Sc2CoAs (space group Amm2), +2.4% biaxial strain in the (010) plane | DFT (r2SCAN) | longest As bond length in the first coordination shell 2.905 Å | relative change in the (010) interplanar spacing -2.434 %
Ca₄Al₄P₄CN₃ (space group I4mm, No. 107) | SevenNet-l3i5 (machine-learned potential) | cell volume per atom 17.0 Å³ per atom
scheelite-type BaWO4 (space group I41/a), -0.75% biaxial strain in the (001) plane | DFT (r2SCAN) | strain-induced change in total energy 0.840 meV/atom | mean biaxial stress (tension positive) -0.865 GPa
full-Heusler ZrCo₂Ga (space group Fm3̄m, No. 225) | DFT (PBEsol) | lattice constant a 5.977 Å | theoretical density 8.673 g cm⁻³ | mean nearest-neighbour (NN) spacing 2.588 Å | shortest center-to-vertex distance in the Co coordination polyhedron 2.588 Å | longest Co bond length in the first coordination shell 2.588 Å